Calculated properties

According to DD-PBE0 on HSE06 geometries, a nearest-neighbor N_O–O_N pair in orthorhombic disilicon dinitride oxide in Cmc2₁ (+1 charge state, S = 1/2, symmetry close to C1) has a net spin on all the N atoms of 0.99 electrons, a net spin on all the O atoms of 0.01 electrons and a net spin on all the Si atoms of 0.01 electrons.

At the HSE06 level, the point defect Tc_Si in β-silicon nitride in P6₃/m (q = 0, S = 1/2, approximate Cs symmetry) shows a net spin on all the N atoms of 0.23 electrons, a net spin on all the Si atoms of 0.03 electrons and a net spin on all the Tc atoms of 0.74 electrons.